Computed values

* bare Si(100) slab with p(2×2) dimer buckling, N atom (bonded to 2 C and Ta, and to Si of the surface; N-C 1.49 to 1.50 Å, N-Ta 2.18 Å, N-surface Si 2.00 Å) of intact adsorbed Ta(NMe2)5, 0.85 nm⁻² coverage: PBEsol ΔSCF on r2SCAN+rVV10 geometries (remark: not checked against measurements; partly dissociated, with a bond stretched by over 18%; at best metastable, as a reacted form is lower) core-level N 1s binding-energy shift (relative to N bonded to 2 C and Ta in gaseous Ta(NMe2)5, 1.45, 1.45 and 1.98 Å from its heavy neighbours) 1.99 eV
* electron-impact ion-pair formation from gas-phase SiHClBr₂ giving SiClBr₂⁺ and H⁻: B2GP-PLYP-D3(BJ)//ωB97X-D3(BJ) (remark: not checked against measurements) thermochemical threshold energy at 0 K 10.82 eV
* hydrogenated amorphous silicon carbonitride (SiCN:H) with 39% H (modelled as Si36N22C28H54), one N2 molecule, at one cell's bottleneck, in a ring of 12 Si, 5 C and 7 N atoms, centred 1.42 Å from the nearest atom of the undisturbed glass, closest contact N to H 2.06 Å: PBE0-D3(BJ) on r2SCAN+rVV10 geometries (remark: not checked against measurements; the glass is a bond-switching model) barrier to permeation (highest point of the easiest path through the glass, relative to the free gas) 1.39 eV, barrier to diffusion (highest point of the easiest path through the glass, relative to the lowest site) 1.70 eV
* SiH4 adsorbed on Si0.5Ge0.5(100)-(2×1), with one Cl on each dimer atom, coverage 0.82 per nm², intact: r2SCAN+rVV10 (remark: one random arrangement of the alloy) deformation energy of the surface 0.00 eV, deformation energy of the adsorbate 0.00 eV, interaction energy of the deformed adsorbate and surface -0.14 eV, nonlocal dispersion term of the adsorption energy -0.09 eV, zero-point energy change on adsorption 0.02 eV, highest harmonic wavenumber of the adsorbate 2242 cm-1
* SiCl(CH₃)₃(ads) on Ir(111): r2SCAN+rVV10//rev-vdW-DF2 (remark: the same calculation in rev-vdW-DF2 missed its lab check on binding energies) harmonic free energy of adsorption at 10 Pa (200 °C) 0.36 eV, harmonic free energy of adsorption at 10 Pa (300 °C) 0.60 eV, harmonic free energy of adsorption at 10 Pa (400 °C) 0.83 eV
* gaseous AlH3, name: aluminium trihydride: ωB97M-V//ωB97X-D3(BJ) Al 3p share of the extra electron's orbital in the relaxed anion 82 %, Al 3s share of the extra electron's orbital in the relaxed anion 9 %, H 1s share of the extra electron's orbital in the relaxed anion 5 %, root-mean-square radius of the extra electron's orbital in the relaxed anion 2.3 Å
* amorphous In-Ga-Zn-O (In:Ga:Zn = 5:1:3), O atom (bonded to 3 In and 1 Zn at 1.94 to 2.31 Å), melt-quench model no. 1, without defects: HSE06 on r2SCAN geometries (remark: such values missed their lab check; a learned potential made the glass) quadrupole coupling C_Q of ¹⁷O 3.07 MHz
* InGaZnO₄ in the amorphous phase, hydroxyl's O at interstitial H (charge +1): r2SCAN with half a core hole (remark: such values missed their lab check; a learned potential made the glass; some sites aren't minima in HSE06; some sites include a lasting rearrangement of the glass) onset of the O K-edge absorption (where the cross-section reaches 0.25 Mb, with 1 eV broadening, calibrated to ZnO's measured peak, mean over the 11 sites where it's bonded to 1 In and 2 Zn) 533.72 eV, centroid of the O K-edge absorption (over 528 to 548 eV, with 1 eV broadening, calibrated to ZnO's measured peak, mean over 61 sites) 540.13 eV, centroid of the O K-edge absorption (over 528 to 548 eV, with 1 eV broadening, calibrated to ZnO's measured peak, lowest of 61 sites) 539.52 eV, centroid of the O K-edge absorption (over 528 to 548 eV, with 1 eV broadening, calibrated to ZnO's measured peak, highest of 61 sites) 540.71 eV, scatter (1σ) of the centroid of the O K-edge absorption (over 61 sites) 0.26 eV, centroid of the O K-edge absorption (over 528 to 548 eV, with 1 eV broadening, calibrated to ZnO's measured peak, mean over the 4 sites where it's bonded to 1 Ga and 1 Zn) 540.08 eV
* wurtzite Al0.67Sc0.33N with Gd on 16.7% of the cation sites, stress-free, one quasi-random Al24Sc16Gd8N48 cell, single domain: r2SCAN (remark: not checked against measurements) piezoelectric constant e33 2.60 C/m², piezoelectric constant e31 -0.74 C/m², piezoelectric constant e15 -0.26 C/m², piezoelectric constant e31,f of a clamped film -2.55 C/m²
* a 5-layer stack of InSe in AbbA BccB CaaC AbbA BccB stacking, sites lettered from the bottom, anions in capitals: HSE06 on r2SCAN+rVV10 geometries (remark: not checked against measurements) calculated band gap 1.43 eV
* single F-for-O substitution in an amorphous oxide with cation composition In:Ga:Zn = 3:2:1, relative to half a molecule each of F₂ and O₂, electron chemical potential at the CBM, O site with original nearest neighbours Ga at 1.98, 2.11 Å and In at 2.12, 2.19 Å: HISS (remark: a learned potential made the glass; not checked against measurements; one site in one model; in a larger cell the conduction band may take its electrons) formation energy (charge -1) 0.94 eV
* amorphous Al2O3 with 7.2 F per nm², C atom (bonded to O and Co; C-O 1.18 Å, C-Co 1.67 Å) of intact adsorbed CoCp(CO)2, coverage 0.90 per nm²: r2SCAN on r2SCAN+rVV10 geometries (remark: one small patch, and a learned potential made the glass; the surface is metastable, as it has a lower form; a bond of the surface opens) Bader charge of C (ground state) 0.88 e, Bader charge of C (with the core hole, counting its charge) 0.31 e, adsorbate's gain of Bader electrons with the core hole (which overstates the charge transfer) 0.08